Simulation summary

| Formula | Symmetry | System | Theory | Remark | Result |
|---|---|---|---|---|---|
| Ir(111)-(2×2)-O (θ = 1/4, fcc sites) | - | N atom (bonded to 2 C, and to Ir of the surface) of intact adsorbed pyridine, adsorbed at an areal density of 0.98/nm² | PBEsol ΔSCF on r²SCAN+rVV10 geometries | its lab check passed, but had no case like this; at best metastable, as a reacted form is lower | core-level N 1s binding energy (from the Fermi level, calibrated to one measured line) 399.51 eV |
| Ru(acac)2(CO)2 adsorbed on Al-terminated RuAl(100) precovered with 1.9 acac per nm² | - | 1.61 nm² cell, acac: acetylacetonate | rev-vdW-DF2 | - | net Bader charge on the adsorbate -3.36 e; work function change on adsorption 0.45 eV; highest harmonic wavenumber of the adsorbate 3094 cm-1 |
| Ge | #227 | ordered B-for-Ge substitution (1 per 16 Ge sites), Ge15B (F-43m), uncharged cell, stretched in the [111] direction with all other strains free to relax | DFT-PBEsol | - | true tensile stress (at 1% tensile strain) 1.34 GPa; true tensile stress (at 2.5% tensile strain) 3.25 GPa; true tensile stress (at 5% tensile strain) 6.20 GPa; true tensile stress (at 7.5% tensile strain) 8.91 GPa; true tensile stress (at 10% tensile strain) 11.2 GPa; true tensile stress (at 12.5% tensile strain) 12.8 GPa |
| second transition state in the aqueous cleavage of the Si-Si bond of Si(SiH3)2(OH)-SiH3 (a cluster model of silicon) by H2F3⁻ | - | 3 further explicit waters, etchant at 1 mol/L, associative path; at this point: Si-Si breaks and H transfer | B3LYP-D4/C-PCM | - | Si-Si distance (bond to the leaving group) 3.632 Å; magnitude of the imaginary frequency 56 cm-1 |
| SiHCl2 adsorbed on the Si-terminated C54-TiSi2(111) surface precovered with 8.8 Si atoms/nm² | - | periodic surface cell of 1.36 square nanometres | r²SCAN+rVV10//rev-vdW-DF2 | the same calculation in rev-vdW-DF2 missed its lab check on clean surfaces | formation energy (against HCl(g), SiH4(g) and H2(g)) -2.41 eV; change in adsorption energy from the clean surface (positive if weaker) -0.12 eV |
| InGaZnO4 | P2/m | Li on Zn's site next to a vacancy of In, with its cations ordered, on the In site with 6 O neighbours at a mean 2.19 Å, net spin 2 μB at charge 0 and 1 μB at charge -1 | HSE06 + one-dimensional multiphonon theory | the same atoms are lower as another defect; from an extrapolated curve; near or past the s-wave limit, so it only shows fast capture; such values missed their lab check badly, and real capture can be far faster | direct multiphonon capture cross-section at 300 K (hole capture at charge -1) 1.8e-13 cm²; direct multiphonon capture cross-section at 150 K (hole capture at charge -1) 4.2e-13 cm²; direct multiphonon capture cross-section at 450 K (hole capture at charge -1) 1.1e-13 cm²; direct multiphonon capture coefficient at 300 K (hole capture at charge -1) 1.5e-06 cm³/s; activation energy of the capture cross-section near 300 K (hole capture at charge -1) -0.03 eV |
| reaction 1/2 Co2(CO)8(g) + 2 SiH3CH3(g) → CoSi2(s) + 4 CO(g) + 2 H2(g) + 2 CH4(g) | - | - | optB88-vdW//rev-vdW-DF2 | this method missed its lab check, putting depositions too far uphill | electronic reaction energy 1.18 eV; reaction free energy with each gas at 1 bar (200 °C) -2.30 eV; reaction free energy with each gas at 1 bar (300 °C) -2.98 eV; reaction free energy with each gas at 1 bar (400 °C) -3.66 eV |
| pre-reactive complex for gas-phase ligand exchange between HfF4 and Zn(C2H5)2 to form Hf(C2H5)F3 and Zn(C2H5)F | - | singlet state | r²SCAN-D4//ωB97X-D3(BJ) | not checked against measurements | enthalpy at 298 K relative to the separated reactants -30.6 kJ/mol |
| Ge-centred dangling bond with Si₂Ge back-bonds near the SiO2/Si0.75Ge0.25(001) interface with Si0.75Ge0.25 at its own relaxed lattice constant | - | 0.9 Å into the Si0.75Ge0.25 from interface 1, total charge 0, reaction: Ge• + H2 → Ge-H + H | LC-ωPBE | one path at one site in one model; the released atom ends up bonded, not free; an end point may not be fully relaxed; the same calculation in HSE06 missed its lab check | forward barrier 1.39 eV; reverse barrier 0.56 eV; reaction energy (final less initial state) 0.83 eV |
| amorphous indium gallium zinc oxide with an atomic ratio of In:Ga:Zn = 5:1:3 | - | O vacancy (charge +1; the missing O was bonded to 4 In; nearest metals In at 2.0 Å, In at 2.0 Å, In at 2.3 Å, In at 3.6 Å and In at 3.7 Å) | HSE06 on r²SCAN geometries | not checked against measurements; a learned potential made the glass; it may ionize in a larger cell; this form is never the stable one in HSE06 | standard deviation of the whole ESR pattern from In, Ga and H hyperfine splittings 214.4 mT; standard deviation of the whole ESR pattern from In, Ga and H hyperfine splittings (without the nucleus that adds most) 139.7 mT; participation ratio of the spin (as a share of a cell of about 170 atoms) 0.079 |
| ordered Hf0.5Zr0.5O2 | #7 | Sb replacing Hf (Sb_Hf), polar orthorhombic phase, Hf and Zr in alternate (001) planes, charge -2, spin 1/2, about C1 symmetry, nucleus: O with 2 Zr at 2.04 to 2.18 Å and 1 Sb at 2.09 Å, 4.76 Å from the atom with the most spin | PBEsol on HSE06 geometries | this charge is never the stable one; a lower, rearranged state exists | isotropic ¹⁷O hyperfine coupling a -13.0 MHz; axial ¹⁷O hyperfine coupling b (A∥ = a + 2b) -1.32 MHz; quadrupole coupling eQVzz/h of ¹⁷O -3.26 MHz; net spin on the atom (in its Voronoi cell) 0.011 electrons |
| WSi2 | #139 | freestanding nanowire (growth direction [110], diameter 0.48 nm), W2Si4 per period, 6 atoms in total | PBEsol on rescaled r²SCAN geometries | partly reconstructed from the ideal cut; run without spin, though it may be magnetic | density of states at the Fermi level 0.541 states/(eV atom) |
| step from cyclo[CH(O)CH2CHCHCHCH]* and O* (initial state) to cyclo[CCHCH2CH(O)CHCH]* and OH* (final state) on the Ru(10-15) facet | - | - | optB88-vdW//rev-vdW-DF2 | not checked against measurements | reaction energy (each species adsorbed separately) 0.62 eV |
| low quartz (SiO2) | - | Sb replacing Si (Sb_Si) | G0W0@r²SCAN + r²SCAN relaxation energies | the host's gap may be too narrow; not converged with the cell's size; not checked against measurements | transition level above valence band (+1/0) 4.61 eV; transition level above valence band (0/-1) 5.02 eV |
| Heusler Ni2ScAl | - | orientation-averaged, single crystal, diffuse surface scattering (p = 0) | RPBE + a Boltzmann size-effect model | not checked against measurements; its bulk resistivity comes from a calculation that missed its lab check | square-wire resistivity at 295 K (5 nm wide) 34.2 μΩ cm; square-wire resistivity at 295 K (10 nm wide) 23.6 μΩ cm; square-wire resistivity at 295 K (20 nm wide) 18.6 μΩ cm; square-wire resistivity at 295 K (50 nm wide) 15.8 μΩ cm |
| CHCHC* → CHCC* + H* on the Al-terminated Al3Ta(110) surface | - | - | harmonic transition-state theory on rev-vdW-DF2 | this method missed its lab check on barriers | log10 of the forward rate constant in s⁻¹ (200 °C) -3.2; log10 of the forward rate constant in s⁻¹ (300 °C) -0.3; log10 of the forward rate constant in s⁻¹ (400 °C) 1.7; log10 of the backward rate constant in s⁻¹ (300 °C, per site at unit coverages) 1.4 |
| Ti(CH3CH(CH3)O)4 on Al-terminated Al3Ti(110) | - | - | optB88-vdW//rev-vdW-DF2 | the same calculation in rev-vdW-DF2 missed its lab check on binding energies | harmonic free energy of adsorption at 10 Pa (200 °C) -1.56 eV; harmonic free energy of adsorption at 10 Pa (300 °C) -1.16 eV; harmonic free energy of adsorption at 10 Pa (400 °C) -0.77 eV |
| gas-phase EI fragmentation AgCl(PH3) + e⁻ → [Ag(PH3)]⁺ + Cl + 2e⁻ | - | - | B2GP-PLYP-D3(BJ)//ωB97X-D3(BJ) | not checked against measurements | thermochemical threshold energy at 0 K 10.09 eV |
| CO(ads) on Si-terminated t-MoSi2(112) (Cl precoverage = 2.4 nm⁻²) | - | periodic surface cell of 1.65 square nanometres | rev-vdW-DF2 | this method missed its lab check on clean surfaces; the clean surface's cell may differ in width | change in adsorption energy from the clean surface (positive if weaker) -0.28 eV |
| hydroxylated wurtzite ZnO(10-10), with 3.0 terminal OH, 3.0 bridging OH and 3.0 H2O per nm² | - | - | r²SCAN on r²SCAN+rVV10 geometries | - | electronic dielectric constant (in the middle of a thin slab, along its normal) 4.3 |
| zinc-blende SiGe | F-43m | vacancy of Si next to interstitial F, an ordered alloy, net spin 1 μB at charge 0 and 2 μB at charge -1 | DFT-HSE06 | the same atoms are lower as another defect; the spin is unsure; such barriers missed their lab check, and real ones can be far lower | Marcus capture barrier (electron capture at charge 0) 0.19 eV; Marcus capture barrier (hole capture at charge -1) 0.40 eV |
| CH3CH2CHCH2/Mo(110) | - | - | RPBE//rev-vdW-DF2 | the same calculation in rev-vdW-DF2 missed its lab check on binding energies | harmonic free energy of adsorption at 10 Pa (200 °C) 0.65 eV; harmonic free energy of adsorption at 10 Pa (300 °C) 0.94 eV; harmonic free energy of adsorption at 10 Pa (400 °C) 1.22 eV |
| regular Ga-O bond near the a-HfO2/a-InGaZnO4 interface | - | 1.4 Å into the amorphous InGaZnO4 from interface 1, total charge 0, reaction: among the atoms of Ga-O + H2, a step that breaks Ga-H, Ga-H and O-H and forms Ga-H, Ga-H and O-H | DFT-HSE06 | one path at one site in one model; not checked against measurements | energy of the initial state relative to the neutral site alone and H2 in the gas 1.00 eV; energy of the final state relative to the neutral site alone and H2 in the gas 0.59 eV |
| freestanding monolayer h-BN with adsorbed CHF3 | - | molecularly adsorbed at 0.74 per nm² | r²SCAN+rVV10 | - | deformation energy of the surface 0.00 eV; deformation energy of the adsorbate 0.00 eV; interaction energy of the deformed adsorbate and surface -0.21 eV; nonlocal dispersion term of the adsorption energy -0.13 eV; zero-point energy change on adsorption 0.01 eV; highest harmonic wavenumber of the adsorbate 3096 cm-1 |
| gaseous W(NMe2) | - | name: (dimethylamido)tungsten | binary-encounter-Bethe (BEB) theory on Hartree-Fock orbitals with an ωB97M-V threshold | not checked against measurements; Hartree-Fock's electronic state may differ from DFT's | total electron-impact ionization cross section at 50 eV 13.2 Å²; total electron-impact ionization cross section at 70 eV 13.5 Å²; total electron-impact ionization cross section at 100 eV 12.9 Å²; total electron-impact ionization cross section at 200 eV 10.1 Å²; total electron-impact ionization cross section at 500 eV 5.87 Å²; total electron-impact ionization cross section at 1000 eV 3.55 Å² |
| clean Si(111)-2×2 with adatoms | - | band of the umbrella of SiH3 bonded to Si (one mode per cell) at the reacting site after the step Si2H6(g) → Si2H5* + H* (at an adatom and the nearest rest atom (bare Si and bare Si)), slab model with a cell area of 1.5 nm² | r²SCAN+rVV10 | the product may have lower forms | harmonic wavenumber 864 cm-1; harmonic wavenumber with D in place of H 639 cm-1 |
| amorphous In2O3 | - | O atom (bonded to 4 In; 3.37 Å from the defect) at an O vacancy holding one H (charge +1; as H on metal; the missing O was bonded to 4 In; nearest metals In at 2.2 Å, In at 2.2 Å, In at 2.4 Å, In at 2.6 Å and In at 3.6 Å) | DFT-r2SCAN | not checked against measurements; a learned potential made the glass; includes a lasting rearrangement of the glass; without the cell's charged background, about 0.2 eV higher per unit of positive charge; with the core hole its sign may differ | initial-state O 1s binding-energy shift (relative to its element's mean in the defect-free film) 0.31 eV; initial-state O 1s binding-energy shift (relative to the same atom without the defect) 0.30 eV |
| fluorite CaF2 | - | Sn replacing Ca (Sn_Ca) | DFT-r2SCAN | - | distance from the Sn atom to its nearest neighbour, F (charge +2) 2.11 Å; displacement of the Sn atom from the lattice site (charge +2) 0.02 Å; distance from the Sn atom to its nearest neighbour, F (charge -2) 2.45 Å; displacement of the Sn atom from the lattice site (charge -2) 0.35 Å; distance from the Sn atom to its nearest neighbour, F (charge -3) 2.42 Å; displacement of the Sn atom from the lattice site (charge -3) 0.84 Å |
| the gas-phase reaction InFCl2 → InFCl + Cl | - | - | a collision-limit estimate on ωB97M(2)//PBE0-D3(BJ) | not checked against measurements | log10 of an upper bound on the high-pressure rate constant in s⁻¹ (200 °C) -22.3; log10 of an upper bound on the high-pressure rate constant in s⁻¹ (300 °C) -15.4; log10 of an upper bound on the high-pressure rate constant in s⁻¹ (400 °C) -10.6 |
| amorphous indium gallium zinc oxide with an atomic ratio of In:Ga:Zn = 4:2:3 | - | O atom (bonded to 1 In, 1 Ga and 1 Zn at 1.81 to 2.09 Å), undefected host, quenched structure no. 3 | r²SCAN with semicore states | such values missed their lab check; a learned potential made the glass; the sign means little, as η is near 1 | quadrupole coupling C_Q of ¹⁷O 5.00 MHz |
| gas-phase reaction Zr(OMe)4 → ZrH(OMe)3 + HCHO | - | - | PBE0-D3(BJ) | not checked against measurements; the saddle lies below the separated products | activation enthalpy at 298 K (one step) 240.2 kJ/mol; activation entropy at 298 K and 1 bar (one step) 12 J/(mol K) |
| isolated Y⁰–Hg⁰ atom pair | - | different orbitals for different spins, lowest state found | scalar-relativistic Hartree-Fock | unlike r2SCAN's | net number of unpaired spins (0.4 Å apart) 5; net number of unpaired spins (0.6 Å apart) 3; net number of unpaired spins (0.8 Å apart) 3; net number of unpaired spins (0.9 Å apart) 3; net number of unpaired spins (1 Å apart) 3; net number of unpaired spins (1.1 Å apart) 3 |